Simulation summary

* a-In–Ga–Zn–O with cation ratio In:Ga:Zn = 4:1:1, Ga atom (with a share of the trapped electrons; neighbours O at 1.86, 1.88 and 2.00 Å; nearest metal Zn at 2.44 Å; 4.07 Å from the defect) at interstitial H (charge -1; as a hydroxyl; nearest metals Zn at 2.4 Å, In at 2.7 Å, In at 3.1 Å, Ga at 3.1 Å and Ga at 3.2 Å): HSE06 ΔSCF on r2SCAN geometries (remark: not checked against measurements; a learned potential made the glass; it may ionize in a larger cell; metals trap two of the electrons, and in HSE06 such forms are almost never as stable as charge +1; includes a lasting rearrangement of the glass; without the cell's charged background, about 0.2 eV higher per unit of positive charge) Ga 2p core-level binding energy shift relative to the Ga average in the defect-free film -0.99 eV
* amorphous In-Ga-Zn oxide (In:Ga:Zn = 1:1:2), Ga atom (neighbours O at 1.86, 1.86, 1.86 and 1.97 Å; nearest metal Ga at 2.83 Å; 3.33 Å from the defect) at an O vacancy (charge +2; the missing O was bonded to 1 Ga and 3 Zn; nearest metals Zn at 1.7 Å, Zn at 2.4 Å, Ga at 2.4 Å, Zn at 3.0 Å and Ga at 3.3 Å): r2SCAN ΔSCF (remark: not checked against measurements; a learned potential made the glass; includes a lasting rearrangement of the glass; without the cell's charged background, about 0.2 eV higher per unit of positive charge) Ga 2p core-level binding energy shift relative to the Ga average in the defect-free film 0.49 eV
* β-Ga<sub>2</sub>O<sub>3</sub>, complex formed by a vacant O site and a Ca-on-Ga substitution, charge -1, on the O site with 3 Ga at 1.84 to 1.94 Å and the Ga site with 6 O at 1.94 to 2.07 Å, atom: Ga with 3 O at 1.87 to 1.91 Å and 1 Ga at 2.53 Å, 1.6 Å from the defect: r2SCAN ΔSCF (remark: such values missed their lab check, which had only other elements) Ga 2p BE shift referenced to the same crystallographic site in the pristine host -0.59 eV, Ga 2p binding energy minus its site-averaged value in the defect-free lattice -0.54 eV, initial-state term of ΔE<sub>B</sub>(Ga 2p) (defective minus perfect crystal, same site) -0.11 eV, core-hole screening component of the gallium 2p XPS chemical shift vs. the same crystallographic site in the defect-free crystal -0.48 eV
* a-In–Ga–Zn–O with cation ratio In:Ga:Zn = 3:2:1, Ga atom (neighbours O at 1.88, 1.91, 1.91 and 2.00 Å; H at 1.69 Å; nearest metal Zn at 2.91 Å; 1.69 Å from the defect) at interstitial H (charge -1; as H on metal; nearest metals Ga at 1.7 Å, In at 2.1 Å, In at 2.1 Å, In at 2.9 Å and Ga at 3.2 Å): LAK ΔSCF on r2SCAN geometries (remark: not checked against measurements; a learned potential made the glass; usually not the lowest form at this charge; without the cell's charged background, about 0.2 eV higher per unit of positive charge) Ga 2p core-level binding energy shift relative to the Ga average in the defect-free film -0.13 eV
* amorphous In-Ga-Zn oxide (In:Ga:Zn = 1:4:1), Ga atom (neighbours O at 1.87, 1.87, 1.91 and 2.01 Å; H at 1.80 Å; nearest metal In at 2.95 Å; 1.8 Å from the defect) at interstitial H (charge -1; as H on metal; nearest metals Ga at 1.8 Å, In at 1.9 Å, Ga at 2.8 Å, Ga at 3.0 Å and Zn at 3.2 Å): r2SCAN ΔSCF (remark: not checked against measurements; a learned potential made the glass; usually not the lowest form at this charge; without the cell's charged background, about 0.2 eV higher per unit of positive charge) Ga 2p core-level binding energy shift relative to the Ga average in the defect-free film -0.15 eV
* amorphous oxide of In and Ga in the atomic ratio 1:5, Ga atom (neighbours O at 1.85, 1.93, 1.95 and 2.05 Å; H at 1.65 Å; nearest metal Ga at 2.85 Å; 1.65 Å from the defect) at an O vacancy with two H 4.0 and 5.8 Å away (charge +2; as one H on metal and a hydroxyl; the missing O was bonded to 3 Ga; the metals nearest to the vacant site are Ga at 2.1 Å, Ga at 2.2 Å, Ga at 2.6 Å, Ga at 2.8 Å and Ga at 3.0 Å): r2SCAN ΔSCF (remark: not checked against measurements; a learned potential made the glass; includes a lasting rearrangement of the glass; without the cell's charged background, about 0.2 eV higher per unit of positive charge) Ga 2p core-level binding energy shift relative to the Ga average in the defect-free film 0.15 eV
* amorphous oxide of In and Ga in the atomic ratio 1:2, Ga atom (neighbours O at 1.83, 1.89 and 1.90 Å; H at 1.57 Å; nearest metal Ga at 3.12 Å; 1.57 Å from the defect) at interstitial H (charge -1; as H on metal; nearest metals Ga at 1.6 Å, Ga at 2.2 Å, Ga at 2.6 Å, In at 2.8 Å and Ga at 3.1 Å): LAK ΔSCF on r2SCAN geometries (remark: not checked against measurements; a learned potential made the glass; usually not the lowest form at this charge; without the cell's charged background, about 0.2 eV higher per unit of positive charge) Ga 2p core-level binding energy shift relative to the Ga average in the defect-free film -0.59 eV
* a-In–Ga–Zn–O with cation ratio In:Ga:Zn = 2:3:1, Ga atom (with a share of the trapped electrons; neighbours O at 1.94, 1.97 and 2.03 Å; nearest metal In at 2.80 Å; 4.64 Å from the defect) at interstitial H (charge -1; as a hydroxyl; nearest metals Zn at 2.4 Å, Zn at 2.5 Å, In at 2.6 Å, Ga at 2.9 Å and Ga at 3.3 Å): r2SCAN ΔSCF (remark: not checked against measurements; a learned potential made the glass; metals trap two of the electrons, and in HSE06 such forms are almost never as stable as charge +1; includes a lasting rearrangement of the glass; without the cell's charged background, about 0.2 eV higher per unit of positive charge) Ga 2p core-level binding energy shift relative to the Ga average in the defect-free film 0.11 eV
* amorphous oxide of Ga and Zn in the atomic ratio 2:1, Ga atom (with a share of the trapped electrons; neighbours O at 1.85, 1.90 and 1.94 Å; H at 1.94 Å; nearest metal Ga at 2.45 Å; 1.68 Å from the defect) at an O vacancy holding one H (charge -1; as H on metal; the missing O was bonded to 3 Ga; nearest metals Ga at 1.7 Å, Ga at 1.8 Å, Ga at 2.2 Å, Zn at 2.9 Å and Ga at 3.1 Å): HSE06 ΔSCF on r2SCAN geometries (remark: not checked against measurements; a learned potential made the glass; metals trap two of the electrons; without the cell's charged background, about 0.2 eV higher per unit of positive charge) Ga 2p core-level binding energy shift relative to the Ga average in the defect-free film -0.43 eV
* amorphous oxide of Ga and Zn in the atomic ratio 1:2, nearest metal to an H on metal at an O vacancy holding one H (charge +1): HSE06 ΔSCF on r2SCAN geometries (remark: not checked against measurements; a learned potential made the glass; without the cell's charged background, about 0.2 eV higher per unit of positive charge; some sites include a lasting rearrangement of the glass) avg. ΔBE(Ga 2p) (16 Ga sites, vs. mean Ga BE of the defect-free film) 0.27 eV, Ga 2p CLS (min. of 16 Ga sites, site BE minus average Ga BE in the defect-free film) -0.12 eV, maximum ΔE<sub>B</sub>(Ga 2p) over 16 Ga-occupied sites, referenced to the mean for Ga in the defect-free film 0.70 eV, average Ga 2p BE shift for the 13 sites with 3 O and 1 H nearest neighbors (vs. the Ga mean in the defect-free film) 0.27 eV, average Ga 2p BE shift for the 3 sites with 4 O and 1 H nearest neighbors (vs. the Ga mean in the defect-free film) 0.25 eV, avg. ΔBE(Zn 2p) (5 Zn sites, vs. mean Zn BE of the defect-free film) 0.27 eV
* amorphous In-Ga-Zn oxide (In:Ga:Zn = 10:1:1), Ga atom (with a share of the trapped electrons; neighbours O at 1.89, 1.89 and 1.95 Å; nearest metal In at 2.88 Å; 1.5 Å from the defect) at an O vacancy (charge 0; the missing O was bonded to 3 In and 1 Ga; nearest metals Ga at 1.5 Å, In at 2.2 Å, In at 2.2 Å, In at 2.8 Å and In at 3.6 Å): r2SCAN ΔSCF (remark: not checked against measurements; a learned potential made the glass; the structure isn't a minimum in HSE06; includes a lasting rearrangement of the glass) Ga 2p core-level binding energy shift relative to the Ga average in the defect-free film -0.47 eV
* a-Al<sub>2</sub>O<sub>3</sub>/a-InGaZnO<sub>4</sub> stack, Ga atom (bonded to 4 O at 1.82 to 1.92 Å; 2.3 Å from the defect's centre; 1.2 Å into the amorphous InGaZnO4 from the interface) at an O vacancy with added H and F (charge +2; 0.6 Å into the amorphous InGaZnO4 from the interface) in a stack: HSE06 ΔSCF (remark: atoms' shifts narrowly missed their lab check; one small model of the interface; includes a wider rearrangement of the stack; an unsure alignment) Ga 2p BE shift (reference: mean peak position inside the amorphous InGaZnO<sub>4</sub>, defect absent) 0.84 eV
* amorphous Ga-Zn oxide (Ga:Zn = 1:1), Ga atom (with a share of the trapped electrons; neighbours O at 1.85, 1.99 and 2.05 Å; nearest metal Zn at 2.36 Å; 2.46 Å from the defect) at interstitial H (charge -1; as a hydroxyl; nearest metals Ga at 2.5 Å, Ga at 2.6 Å, Zn at 2.6 Å, Zn at 2.9 Å and Zn at 3.4 Å): LAK ΔSCF on r2SCAN geometries (remark: not checked against measurements; a learned potential made the glass; metals trap two of the electrons; includes a lasting rearrangement of the glass; without the cell's charged background, about 0.2 eV higher per unit of positive charge) Ga 2p core-level binding energy shift relative to the Ga average in the defect-free film -0.70 eV
* a-In–Ga–Zn–O with cation ratio In:Ga:Zn = 1:1:4, Ga atom (with a share of the trapped electrons; neighbours O at 1.89, 1.90 and 2.00 Å; nearest metal Ga at 2.65 Å; 1.51 Å from the defect) at an O vacancy (charge 0; the missing O was bonded to 2 Ga and 2 Zn; nearest metals Ga at 1.5 Å, Ga at 1.6 Å, Zn at 2.5 Å, Zn at 2.8 Å and Zn at 3.3 Å): LAK ΔSCF on r2SCAN geometries (remark: not checked against measurements; a learned potential made the glass; includes a lasting rearrangement of the glass) Ga 2p core-level binding energy shift relative to the Ga average in the defect-free film -0.50 eV